Calculated properties

When the removal of one surface atom as H2O(g) on (10-10) surface of wurtzite ZnO with 4.5 HF per nm² adsorbed on the bare surface (in-plane supercell area: 1.34 nm2) is calculated with HSE06//r2SCAN+rVV10 (remark: not checked against measurements; a rebuilt layer, which a real surface needn't reach; an upper bound), the ΔE_removal at the most favorable site found, with any ligands drawn from the surface is 1.40 eV.
When wurtzite AlN with Sc on 33.3% of the cation sites ((0001) film at -2% biaxial strain, one quasi-random Al32Sc16N48 cell, single domain) is calculated with r2SCAN+rVV10 (remark: not checked against measurements), the piezoelectric stress constant e33 is 1.81 C m⁻², the piezoelectric stress constant e31 is -0.78 C m⁻², the piezoelectric stress constant e15 is -0.40 C m⁻² and the substrate-clamped piezoelectric coefficient (e31,f) is -1.72 C m⁻².
When a C atom (bonded to 3 C and Ru; one of 3 alike) of intact adsorbed (2,4-dimethylpentadienyl)(ethylcyclopentadienyl)ruthenium on bare RuAl(110) (coverage 1.00 per nm²) is calculated with r2SCAN on r2SCAN+rVV10 geometries (remark: partly dissociated, with a bond stretched by over 18%), the ground-state Bader charge of C is -0.03 e, the Bader charge on core-ionised C, counting the hole's positive charge is -1.13 e, the Bader electrons gained by the adsorbate upon core-hole creation (overestimates the charge transfer) is 0.90 and the range of initial-state C 1s core-level shifts among like atoms (max − min) is 0.34 eV.
When CrB-type PtHf (DFT-r2SCAN optimised structure, a_0 < c_0 < b_0) is calculated with HSE06 + Boltzmann transport with a constant mean free path (remark: the same calculation in r2SCAN missed its lab check; the lattice has imaginary phonons at 295 K in one or more functionals), the 295 K Hall concentration (unsigned, from the mean Hall coefficient) is 7.87 ×10²² cm⁻³ and the Hall mobility at 295 K normalized to a 1 nm mean free path is 0.453 cm² V⁻¹ s⁻¹.
When a single Mo adatom on Ta(110) with 0.25 ML Al substituted into the top layer is calculated with transition-state theory on RPBE with r2SCAN+rVV10's prefactor (remark: not checked against measurements; the added element's arrangement is assumed), the site-to-site jump frequency per path along the easiest direction at 25 °C is 2.8e-09 s⁻¹, the site-to-site jump frequency per path along the easiest direction at 100 °C is 5.6e-05 s⁻¹, the site-to-site jump frequency per path along the easiest direction at 250 °C is 4.4 s⁻¹ and the site-to-site jump frequency per path along the easiest direction at 400 °C is 2300 s⁻¹.
When gaseous CH3C(CH3)NC(CH3)O is calculated with PBE0-D3(BJ), the d_C-H is 1.09 Å, the nearest-neighbour C–C distance is 1.490 Å, the upper end of the C-C bond length range is 1.50 Å, the shortest C-N bond length is 1.270 Å, the maximum carbon–nitrogen bond distance is 1.39 Å and the d_C-O is 1.21 Å.
We ran LAK + Boltzmann transport with a constant mean free path on marcasite-type cobalt diarsenide (r2SCAN-relaxed structure, c < a < b) (remark: the same calculation in r2SCAN missed its lab check; a component's sign depends on the scattering that is assumed; so anisotropic that a polycrystal's value can lie far from the mean) and found that its 295 K ordinary Hall coeff. (low field, B along a, − for electrons, + for holes) is 0.290 ×10⁻¹⁰ m³/C, its ordinary Hall coefficient R_0 at 295 K in a weak field parallel to b (negative for electron-like carriers) is 0.113 ×10⁻¹⁰ m³/C, its normal Hall coefficient at 295 K in a weak magnetic field parallel to c (negative for n-type conduction) is -2.74 ×10⁻¹⁰ m³/C and its ordinary ⟨R_H⟩ (295 K, B → 0, orientation average) is -0.778 ×10⁻¹⁰ m³/C.
We ran ωB97M-V//ωB97X-D3(BJ) on gaseous Ru(OH) (name: hydroxoruthenium) (remark: not checked against measurements; unsure, as CCSD(T) disagrees; a ground state's spin is unsure) and found that its EA_ad is 0.84 eV.
When an O atom (bonded to 3 In and 1 Zn; 3.93 Å from the defect) at interstitial H (charge +1; as a hydroxyl; nearest metals In at 2.4 Å, In at 2.6 Å, In at 2.7 Å, Zn at 2.7 Å and In at 3.1 Å) in In-Ga-Zn oxide (amorphous, 4:1:1 metal atomic ratio) is calculated with r2SCAN (remark: such values missed their lab check; a learned potential made the glass), the ¹⁷O quadrupolar coupling constant C_Q is 2.54 MHz and the EFG asymmetry parameter η is 0.37.
When the reaction pyrrole → NC4H4* + H* (by N-H scission, with the H going to the surface's N) on bare (100) face of TiN (1.16 nm² periodic slab model) is calculated with rev-vdW-DF2//r2SCAN+rVV10 (remark: r2SCAN+rVV10 missed its lab check on barriers), the activation barrier from the adsorbed state is 0.61 eV and the transition-state level, with the zero of energy at the separated reactants is -0.05 eV.
We ran RPBE on rescaled r2SCAN geometries on a freestanding 2.19-nm-thick (100)-oriented thin film of cubic AlPt [P2₁3] (18 atomic layers thick, both Al/Pt surface layers 0.92 Å above the subsurface Al/Pt layer as cut) and found that its N(E_F) is 0.157 states/(eV atom).
We ran r2SCAN on Cl at the Σ3(111)[1-10] coherent twin boundary in fcc Ir (occupying Ir lattice sites, 3.12 solutes per nm²) and found that its shortest Cl–Ir interatomic distance is 2.33 Å, its Q_Bader of solute Cl is -0.33 e and its additional expansion perpendicular to the boundary plane vs. the clean boundary is 0.08 Å.
We ran rev-vdW-DF2 on AlCl₂ on Mo(321) (remark: some starts fell apart, so it may be short-lived) and found that its sum of net atomic Bader charges over the adsorbate is -0.23 e, its work function change upon adsorption at one adsorbate per 1.11 nm² is 0.08 eV and its wavenumber of the stiffest harmonic adsorbate mode is 340 cm^-1.
We ran PBEsol on the band of the Si-Si stretch of SiH3 bonded to Si (mixed with the motion of the slab's own bonds; one mode per cell) at the reacting site after the step Si2H6(g) → SiH3* + SiH3* (at the two atoms of one dimer (bare Si and bare Ge)) on (2×1) Si(001) with H termination everywhere else (slab model with a cell area of 2.4 nm²) (remark: not checked against measurements; the product may have lower forms) and found that its I_IR per cell (E ⊥ surface) is 0.1 km/mol.
We ran optB88-vdW//r2SCAN+rVV10 on the reaction N-H* + Hf(NO3)4 → N-Hf(NO3)3* + HNO3 at a full inhibitor layer of acetic acid (bound by AcOH + NH2* → C2H3O2* + NH3; 4.3 per nm²) on amorphous Si₃N₄ with surface densities of 4.3 NH₂ and 4.3 NH per nm² (1.16 nm² periodic slab model) (remark: not checked against measurements; from a constrained structure, not a true saddle; its edge-sharing tetrahedra may be unusually reactive; one patch of a glass that a learned potential made; the slab has a lower form) and found that its transition-state level, with the zero of energy at the separated reactants is 0.38 eV, its activation barrier from the adsorbed state is 1.79 eV and its shift of the transition-state energy by the inhibitor, inhibited less uninhibited surface, each at its best site is 1.20 eV.
When a Hf atom (bonded to 6 O at 2.00 to 2.67 Å and 1 H at 2.15 Å; bonded to the added H; 1.2 Å into the monoclinic HfO2 from the interface) at an O vacancy with added 2 H (charge +2; 0.1 Å into the monoclinic HfO2 from the interface) in a stack of m-HfO₂(001)/a-SiO₂ heterostructure is calculated with PBEsol ΔSCF on HSE06 geometries (remark: atoms' shifts narrowly missed their lab check; one small model of the interface; the frozen core made Hf's shifts 21% too large in test molecules), the Hf 4f binding energy shift with respect to the average peak position within the monoclinic HfO₂ without the defect is 1.13 eV, the Hf 4f binding-energy shift excluding final-state screening, referenced to the average inside monoclinic HfO₂ without the defect is 1.07 eV and the final-state term of ΔE_B(Hf 4f) relative to the mean E_B inside defect-free monoclinic HfO₂ is 0.06 eV.